Calculated properties

We ran DFT-r2SCAN on Si-terminated fluorite CoSi2(111) with one adsorbed Ti atom per cell (cut with its top layer 0.77 Å above the next (Co) layer, 147 Å² surface cell) (remark: not checked against measurements) and found that its k∥-conserving fraction of electron reflection is 0.67 and its fraction of electrons undergoing interband reflection is 0.47. When molybdenum (111) surface (bcc) with one chemisorbed or physisorbed chlorine atom per cell (in-plane cell area 155 Å²) is calculated with DFT-r2SCAN (remark: not checked against measurements), the k∥-conserving fraction of electron reflection is 0.89 and the fraction of electrons undergoing interband reflection is 0.47. When Ru(11-20) surface of hcp Ru with one chemisorbed Si atom per cell (in-plane cell area 80 Å²) is calculated with DFT-r2SCAN (remark: not checked against measurements), the k∥-conserving fraction of electron reflection is 0.65 and the fraction of electrons undergoing interband reflection is 0.49. When fcc-Rh(100) + 1 Ti adatom/cell (in-plane cell area 116 Å²) is calculated with DFT-r2SCAN (remark: not checked against measurements), the k∥-conserving fraction of electron reflection is 0.75 and the fraction of electrons undergoing interband reflection is 0.30. We ran DFT-r2SCAN on rough Cu(100) (fcc, 0.25 ML self-adatoms, random lattice sites) (arithmetic mean, n = 2 samples, simulation cell 102 Å² in area) (remark: not checked against measurements) and found that its k∥-conserving fraction of electron reflection is 0.46 and its fraction of electrons undergoing interband reflection is 0.00. We ran DFT-r2SCAN on MnP-type NiSi(001) (Si-term.) + 1 C(ads) per cell (termination with the outermost layer 0.59 Å above the (Ni) layer beneath it, 103 Å² surface supercell) (remark: not checked against measurements; the bare face reconstructs in this cell) and found that its k∥-conserving fraction of electron reflection is 0.45 and its fraction of electrons undergoing interband reflection is 0.44. We ran DFT-r2SCAN on Al-terminated CsCl-type RuAl(100) roughened by 0.5 monolayer of its own atoms on random lattice sites (arithmetic mean, n = 2 samples, simulation cell 142 Å² in area) (remark: not checked against measurements; a wider cell would probably scatter more) and found that its k∥-conserving fraction of electron reflection is 0.45 and its fraction of electrons undergoing interband reflection is 0.31. We ran DFT-r2SCAN on fcc-Ir(100) + 1 F adatom/cell (in-plane cell area 118 Å²) (remark: not checked against measurements) and found that its k∥-conserving fraction of electron reflection is 0.87 and its fraction of electrons undergoing interband reflection is 0.20.